Crystal, Symmetry, Theory, Net moment [μB/atom]
Sc2FeVO6, R3, r²SCAN+rVV10, 0.58